Calculated properties

At the DFT (r2SCAN) level, the neutral hydrogen interstitial in hexagonal BaIrGa2 (space group P63/mmc) (32-atom supercell) shows a density of states within about 0.4 eV of the Fermi level of 0.602 states/eV per atom.
At the PBEsol+SOC level, a neutral titanium-site vacancy in orthorhombic Ca2TiO4 (space group Fddd) (28-atom supercell) shows a largest orbital moment on one atom, in size of 0.003 μB.